First-principles data

Task: estimate the HSE06 ΔSCF on r2SCAN+rVV10 geometries result for a surface Al atom (bonded to 5 O, and to N of the adsorbate; 1.9 Å below the adsorbate-free surface's top heavy atom) beside intact adsorbed 1,2,4-triazole on amorphous Al2O3 with 7.2 OH groups/nm² (coverage 0.90 per nm²) (remark: one small patch, and a learned potential made the glass; the surface is metastable, as it has a lower form; its calibration, in a metal, may not carry over).
Answer: Al 2p3/2 core-electron binding energy (CEBE) from the adsorbate-free substrate's vacuum level on a scale anchored to one measured line 79.67 eV